- SnGe3 (space group P-3m1), +4.5% biaxial strain in the (0001) plane: DFT-r2SCAN (remark: without LO-TO splitting) highest zone-center phonon 265 cm⁻¹
- bismuth telluride (Bi2Te3), 2D sheet, +2% biaxial strain in its plane: DFT-PBEsol (remark: without LO-TO splitting) highest zone-center phonon 141 cm⁻¹